Simulation summary

| Compound | Symmetry | System | Functional | Remark | Result | experiment |
|---|---|---|---|---|---|---|
| manganese copper zinc phosphide MnCuZnP₂ | P2₁ | - | r2SCAN+rVV10 | - | volume 14.3 Å³/atom | - |
| rhodium iron antimonide Rh₂FeSb | I4/mmm | (213) surface plane | r2SCAN meta-GGA | - | work function 4.26 eV | - |
| KClO3 | P-4m2 | - | DD-RSH-CAM | - | calculated excess of the least direct gap over the band gap by DD-RSH-CAM 0.04 eV | - |
| lanthanum osmium oxide LaOsO₄ | P2₁/c | - | r2SCAN linear response | - | magnon bandwidth by linear response 166 meV; Curie-Weiss temperature by linear response -668 K; magnon speed by linear response 70.6 km/s; mean-field Néel temperature by linear response 731 K | - |
| erbium cobalt germanide ErCoGe | P6̄2m | - | r2SCAN meta-GGA | - | volume 17.6 Å³/atom | - |
| In7Ge3 | I-4m2 | - | r2SCAN meta-GGA | - | formation energy 0.14 eV/atom | - |
| Si₂Sb₂Te | Cmc2₁ | - | r2SCAN+rVV10 | without spin-orbit coupling | calculated band gap 0.18 eV | - |
| copper tantalum oxide Cu₃TaO₄ | P1̄ | - | r2SCAN meta-GGA | - | density 6.94 g/cm³; energy above competing phases 42 meV/atom; cohesive energy 5.47 eV/atom | - |
| sodium iron phosphide NaFe₆P₄ | P6̄m2 | - | r2SCAN meta-GGA | the magnetic order is undecided | largest atomic moment 2.53 μB; magnetisation 0.01 T; size of the spin polarisation at Fermi level 1 %; lead of parallel spins over the best other order -48.8 meV per magnetic atom | - |
| Mn₁₂As₃NTe₆ | Cm | - | r2SCAN+rVV10 | - | volume 22.8 Å³/atom | - |
| Gd2W2O9 | P21/c | - | r2SCAN meta-GGA | the magnetic order is undecided | net magnetic moment 0.00 μB/atom | - |
| intermetallic BaTa₃Zn₅ | I4/mmm | - | r2SCAN meta-GGA | - | density 9.33 g/cm³; energy above competing phases 95 meV/atom; cohesive energy 3.78 eV/atom; states at Fermi level 0.64 per eV per atom | - |
| ScMoO2 | P63/mmc | - | r2SCAN meta-GGA | - | formation energy -2.48 eV/atom | - |
| intermetallic Ti₂ReIr | Fm3̄m | - | r2SCAN meta-GGA | - | bulk modulus 250 GPa | - |
| potassium calcium scandium telluride K₂CaSc₂Te₅ | R3m | - | HSE06 hybrid DFT | - | calculated band gap 0.90 eV | - |
| V3Ni2Si | Fd-3m | - | r2SCAN meta-GGA | - | density 6.64 g/cm³; energy above competing phases 67 meV/atom; cohesive energy 5.02 eV/atom; states at Fermi level 0.61 per eV per atom | - |
| LaCe2H6 | Immm | - | r2SCAN meta-GGA | - | energy to give off H2 2.02 eV per molecule; mass that the first step gives off as H2 0.95 % | - |
| MnC6S | Amm2 | (100) surface | r2SCAN+rVV10 | - | surface energy 0.16 J/m2 | - |
| LaMn₂SiC | Cmcm | (112) surface plane | r2SCAN meta-GGA | - | work function 3.56 eV | - |
| thallium tin sulfide Tl₂Sn₂S₃ | C2/c | - | r2SCAN+rVV10 | - | bulk modulus 24 GPa | - |
| intermetallic MnAl₂ | C2/c | - | r2SCAN meta-GGA | - | formation energy -0.23 eV/atom | - |
| HgInSbTe | Cmmm | start: HSE06 | G0W0@HSE06 with spin-orbit coupling | - | margin of the class by G0W0 0.15 eV; inversion energy by G0W0 (negative if inverted) -0.15 eV; lasting inversion energy by G0W0 -0.15 eV | - |
| intermetallic HfTiMn₂ | Fm3̄m | - | r2SCAN meta-GGA | - | volume 16.3 Å³/atom | - |
| TlAgS2 | I-4m2 | - | HSE06 hybrid DFT | - | calculated least direct gap 0.12 eV; calculated band gap with spin-orbit coupling 0.09 eV | TlAgS2 (phase not stated): band gap = 1.1 eV |